Simulation summary

surface reaction CH$_{3}$CHCHC_ads → CH$_{3}$CCHC_ads + H_ads on IrAl(110), Al/Ir termination
functional: RPBE//rev-vdW-DF2
activation barrier from the adsorbed reactant: 0.98 eV

clean rutile GeO$_{2}$(110) surface, etch step *Ge + *OH + HF(g) → *Ge-F + H2O(g) (HF turning OH into H2O; once the site has reacted with 1 HF), surface area of 1.07 nm² per cell
functional: r2SCAN+rVV10
remark: sensitive to the slab's thickness
zero-point correction to the activation barrier (from the adsorbed state): -0.08 eV
zero-point correction to the transition-state energy (relative to the separated reactants): 0.02 eV
zero-point correction to the adsorption energy before reaction: 0.09 eV
zero-point correction to the reaction energy (from the separated reactants to the separated products): -0.02 eV

SiH$_{2}$F/Mo(321)
functional: r2SCAN+rVV10//rev-vdW-DF2
remark: the same calculation in rev-vdW-DF2 missed its lab check
formation energy (against HF(g), SiH4(g) and H2(g)): -4.08 eV

amorphous SiO2 with 4.1 OH per nm², carrying the product of O-H* + Ru(PhEt)(Et-chd) → O-Ru(PhEt)(Et-chd·H)*, reaction Ru(PhEt)(Et-chd·H)* + H2 → RuH(PhEt)(Et-chd·H)* + H* (with that H on an atom that held the fragment), 1.45 nm² cell
functional: r2SCAN+rVV10
remark: a product has no bond to the surface, and might desorb; one patch of a glass that a learned potential made; other bonds change too; the precursor's own reaction is doubtful; the slab has a lower form
length of the new H-O bond in the product: 1.01 Å
length of the new Ru-H bond in the product: 1.61 Å